First-principles data

Ga3AlP3As (Pm)
functional: GW (G₀W₀@HSE06)
calculated bandgap: 2.32 eV